First-principles data

With r2SCAN on HSE06 geometries, we obtain for a Hf–Mg defect pair (Hf_Al–Mg_Al) in AlN (charge +1, spin 1/2, about Cs symmetry, nucleus: Al with 4 N at 1.87 to 1.91 Å, 1.91 Å from the atom with the most spin, mean of 2 alike) a ²⁷Al CQ of 5.21 MHz and an integrated spin magnetization in the atom's Voronoi volume of -0.004 electrons. Calculations on the splitting of surface-bound CH3CH2CH2N(CH3)CH3 into surface-bound CH3CHCH2N(CH3)CH3 and one hydrogen adatom on the nickel/silicon-terminated (010) face of NiSi (b the shortest axis, c the longest) with rev-vdW-DF2 (remark: this method missed its lab check) yield an activation barrier relative to the adsorbed reactant of 0.94 eV and a saddle-point energy with respect to the gaseous reactant of -0.34 eV. Calculations on the first intermediate in the aqueous oxidation of the Ge-Si bond of Ge(SiH3)2(OH)-SiH3 (a cluster model of SiGe) by H2O2 with HCl (3 further explicit waters, etchant at 1 mol/L, its parts already together, multistep oxidation; at this point: with the bond whole) with ωB97M-V/SMD//B3LYP-D4 yield a Ge-Si Wiberg bond order (bond to the leaving group) of 0.92, an IAO charge on the central Ge atom of 0.21 e and a charge of the departing Si atom in the intrinsic atomic orbital basis of 0.59 e. Calculations on the adsorbed product of the step O-ZnMe* + H → O-Zn(CH2)* + H2 (earlier: ZnMe2 binds at O-H and loses Me as CH4) on (101)-oriented α-cristobalite SiO2 with a single-silanol surface concentration of 4.9 × 10¹⁴ cm⁻² (coverage 0.61 × 10¹⁴ cm⁻²) with r2SCAN on r2SCAN+rVV10 geometries (remark: the product may have lower forms) yield an adsorbate-induced vacuum level shift relative to the adsorbate-free surface of -0.16 eV. Calculations on the reaction SiHCl3* → SiCl3* + H* on Si-terminated MnP-type RhSi(011) (axes b < a < c) precovered with 3.8 CH2CHCH2 per nm² (1.58 nm² surface supercell) with RPBE//rev-vdW-DF2 (remark: the layer has a lower arrangement that the search missed; the layer rearranges into a higher form than its reference, and a lower one may exist; further bonds break past the saddle) yield an activation barrier relative to the adsorbed reactant of 0.54 eV. Calculations on an O atom (neighbours Ga at 1.90 Å (which has 4 O), Ga at 1.98 Å (4 O), Ga at 2.01 Å (4 O); 1.87 Å from the defect) at an O vacancy (charge +2; the missing O was bonded to 3 Ga; nearest metals Ga at 1.8 Å, Ga at 1.9 Å, Ga at 3.3 Å, Ga at 3.5 Å and Ga at 3.6 Å) in amorphous oxide of In and Ga in the atomic ratio 1:5 with r2SCAN with half a core hole (remark: such values missed their lab check; a learned potential made the glass; includes a lasting rearrangement of the glass) yield an O K-edge XAS onset shift vs. the same atom in the defect-free structure of 0.40 eV and an O K-edge NEXAFS centroid shift referenced to the same atom without the defect of -0.35 eV. Calculations on the reaction As-As + HF → As-F + H-As of one molecule with one As-As bond in amorphous As2Se3 (at one 2.57 Å bond picked for a low transition state, with the attacked As bonded to 2 Se and 1 As, and the leaving As to 2 Se and 1 As at angles of 93° and 104° to the bond, at the transition state) with r2SCAN+rVV10 (remark: a learned potential made the glass; other bonds change too; the highest of 2 saddles) yield a distance between the attacked and leaving As atoms of 3.41 Å, an interatomic distance from the attacked As center to the F of the reacting molecule of 3.35 Å, an internuclear distance r from the transferred H to the F of the attacking molecule of 0.97 Å and an As(leaving)–H(transferred) distance of 2.28 Å. With r2SCAN+rVV10, we obtain for the short-circuited TiN(111)/Pca2_1-Hf0.5Zr0.5O2(001)/TiN(111) heterostructure with each electrode terminated by its N plane (8 cation planes thick, ordered alloy, rock-salt TiN strained to fit the film, abrupt single-domain model, polarization counted from cubic fluorite, with 1 O added for each outermost cation at its top interface, polarized away from the top interface, planes counted from the interface that the polarization points away from) (remark: not checked against measurements; an electrode reconstructed) a local cation–anion polar displacement normal to the interface at cation plane 1 of 0.45 Å, a local cation–anion polar displacement normal to the interface at cation plane 2 of 0.30 Å, a local cation–anion polar displacement normal to the interface at cation plane 3 of 0.31 Å, a local cation–anion polar displacement normal to the interface at cation plane 4 of 0.31 Å, a local cation–anion polar displacement normal to the interface at cation plane 5 of 0.32 Å and a local cation–anion polar displacement normal to the interface at cation plane 6 of 0.33 Å. Calculations on the defect formed when N substituted on the Al site rearranges in cubic Al3Li (Pm-3m) with DFT-PBEsol (remark: not checked against measurements; a host atom left its site as it relaxed; may not be converged with the cell's size) yield a ΔEf relative to the most stable N site (Al-rich limit set by E_f = 0 for a native defect) of 0.83 eV, a ΔEf relative to the most stable N site (Li-rich limit set by E_f = 0 for a native defect) of 0.72 eV and a relative formation energy of N (most stable site = 0) at chemical potentials midway between the two limits of 0.77 eV. Calculations on the band of the symmetric Mo-C stretch of CH3 bonded to three Mo (one mode per cell) at the reacting site after the step AlMe3 → AlMe2* + Me* on pristine Mo(110) slab (1.1 nm² supercell) with DFT-PBEsol (remark: the product may have lower forms) yield a mean bond length ⟨r⟩ of the stretching bonds of 2.303 Å. With DFT-r2SCAN, we obtain for an O atom (bonded to 3 Ga; 3.38 Å from the defect) at interstitial H (charge -1; as a hydroxyl; nearest metals Zn at 2.5 Å, Ga at 2.5 Å, Zn at 2.6 Å, Ga at 2.8 Å and Ga at 3.0 Å) in amorphous Ga-Zn oxide (Ga:Zn = 5:1) (remark: such values missed their lab check; a learned potential made the glass; metals trap two of the electrons) an oxygen-17 quadrupolar coupling C_Q of 5.90 MHz and a quadrupolar asymmetry of 0.13. Calculations on the aqueous cleavage of the Hf-N bond of Hf(NH2)3-NHHf(NH2)3 (a cluster model of a nitrogen-rich nitride of Hf) by HF2⁻ (3 additional explicit waters, etchant concentration 1 mol/L, via initial coordination of the entering group to the metal) with PBE0-D3(BJ)/SMD//B3LYP-D4 (remark: this method missed its lab check; the change with temperature is unreliable; the metal has fewer neighbors than in many solids, so may react far more easily than its film; the metal may hold too few waters; ωB97M-V's barriers on metals are below measured ones; forms with a further bridge, which can be much lower, were left out) yield a common logarithm of the transition-state theory (TST) rate per bond per second in 1 molar etchant at 80 °C of 6.6. Calculations on a bilayer of WSSe (S-W-Se from the bottom) on WSSe (Se-W-S from the bottom) in AbA BcB stacking (under a vertical pressure of 4 GPa, sites lettered from the bottom, anions in capitals) with r2SCAN+rVV10 (remark: not checked against measurements) yield an energy of the valence band top at the Gamma point measured from the vacuum level above of -4.534 eV, a layer 1 character of the valence-band maximum (bottom layer = 1) of 46 %, a layer 2 character of the valence-band maximum (bottom layer = 1) of 54 %, an EC(K) − E_vac,top of -3.634 eV, a layer 1 contribution to the CBM (layers counted from the bottom) of 100 % and a layer 2 contribution to the CBM (layers counted from the bottom) of 0.00 %. With PBE0-D3(BJ)//ωB97X-D3(BJ), we obtain for the gas-phase dissociation BMe3(OMe2) → BMe3 + Me2O (remark: not checked against measurements) a ΔE_diss(0 K) of 0.13 eV. With optB88-vdW//rev-vdW-DF2, we obtain for SiH3Cl adsorbed on the Si-terminated (110) face of Mo3Si after preadsorption of 3.7 N(CH3)2 species per nm² (1.35 nm² surface supercell) (remark: the same calculation in rev-vdW-DF2 missed its lab check on clean surfaces; an adsorbed state may be short-lived; the search may have missed a lower arrangement of the layer) an adsorption energy, with more negative values meaning stronger binding of -1.21 eV and an adsorption energy difference from the bare surface (positive if weaker) of 0.23 eV. With LAK on r2SCAN geometries, we obtain for a Ga atom (bonded to 4 O; 2.68 Å from the defect) at interstitial H (charge -1; as a hydroxyl; nearest metals Zn at 2.3 Å, Zn at 2.4 Å, In at 2.6 Å, Ga at 2.6 Å and Ga at 2.7 Å) in amorphous oxide with a metal composition of In:Ga:Zn = 2:3:1 (remark: such values missed their lab check; a learned potential made the glass; metals trap two of the electrons, and in HSE06 such forms are almost never as stable as charge +1; includes a lasting rearrangement of the glass) a C_Q (e²qQ/h) of ⁷¹Ga of 8.5 MHz. With rev-vdW-DF2, we obtain for SiCl4* on CO-precovered Si-terminated t-WSi2(112) (9.6 CO per nm²) (1.24 nm² surface supercell) (remark: this method missed its lab check on clean surfaces; the surface itself rearranges; the layer rearranges into a lower form than its reference; the layer has a lower arrangement that the search missed; the search may have missed a lower arrangement of the layer; may include a further rebuilding of the surface; the layer is metastable) an adsorption energy, with more negative values meaning stronger binding of -0.43 eV and an adsorption energy difference from the bare surface (positive if weaker) of -0.02 eV. With DFT-r2SCAN, we obtain for WC (P-6m2) (WC-type structure, in compression along [10-10], other stresses relaxed) an energy increase ΔE over the unstrained state at 12% compressive strain of 358.7 meV per atom and an energy increase ΔE over the unstrained state at 14% compressive strain of 495.4 meV per atom. Calculations on a Cl–Mg defect pair (Cl_O–Mg_Zr) in baddeleyite (ZrO2) (charge 0, spin 1/2, on the O site with 3 Zr at a mean 2.09 Å, about C1 symmetry, nucleus: O with 2 Zr at 2.14 to 2.15 Å and 1 Mg at 2.33 Å, with the most spin) with DFT-HSE06 (remark: this charge is never the stable one) yield a ¹⁷O Fermi contact term of -46.5 MHz, a uniaxial hyperfine constant b of the oxygen-17 nucleus (A∥ = a + 2b) of -119 MHz, a nuclear quadrupole coupling constant of ¹⁷O of -13.6 MHz, a η_EFG of 0.26, an integrated spin magnetization in the atom's Voronoi volume of 0.776 electrons and a local s-channel spin population (PAW-sphere projection) of 0.011 electrons. With DFT-r2SCAN, we obtain for Mo-site W in hexagonal MoC (P-6m2) a W Bader charge of 1.51 e, a magnetic moment on the W atom of 0 Bohr magnetons, a relaxation volume of 0.2 Å^3, a minimum W-C distance of 2.19 Å and a minimum W-Mo distance of 2.82 Å. With ωB97X-D3(BJ), we obtain for the saddle point for the gas-phase Mo(OH)3Cl2 + H2O → Mo(OH)4Cl + HCl protonolysis reaction (reaction path with 2S+1 = 2) an imaginary-mode wavenumber (magnitude) of 369 cm⁻¹, a Hirshfeld group charge Q of the atoms originating from the first reactant of 0.03 e and a summed atomic spin populations Σρ_spin of the reactant 1 fragment of 0.98. With r2SCAN on HSE06 geometries, we obtain for a Si-site vacancy in zircon-type HfSiO4 (charge +2, spin 2, about Cs symmetry, nucleus: O with 1 O at 1.32 Å and 2 Hf at 2.27 to 2.81 Å, 5.44 Å from the atom with the most spin) (remark: a lower, rearranged state exists; the state is in doubt; in a test radical the isotropic part was over 25% off the all-electron value) a ¹⁷O Fermi contact term of -20.1 MHz and a uniaxial hyperfine constant b of the oxygen-17 nucleus (A∥ = a + 2b) of -19.0 MHz. With optB86b-vdW on r2SCAN geometries, we obtain for Co migration by the vacancy mechanism in NiSi2 (Fm-3m) (on Ni's site, paired with a vacancy of Ni) (remark: not checked against measurements; an upper bound; activation energies built on it missed their lab check) a migration energy for three-dimensional diffusion of 3.61 eV and a peak energy of the highest impurity–vacancy exchange step, measured from the most strongly bound impurity–vacancy pair of 3.54 eV. With r2SCAN+rVV10//rev-vdW-DF2, we obtain for the reaction Rh(EtCp)(CO)2* + H* → Rh(CO)2* + EtCpH* on Rh(111) precovered with 10.2 H per nm² (1.57 nm² cell, EtCpH: 1-ethylcyclopentadiene) (remark: the same calculation in rev-vdW-DF2 missed its lab check on clean surfaces' barriers; the barrier may be too high, as the path starts above the reactants' lowest state; the clean surface's value is doubtful; the slab's lower magnetic state isn't used; the clean surface's cell may differ in width) a ΔEa,app (covered − clean), with gas-phase reference states of 1.13 eV.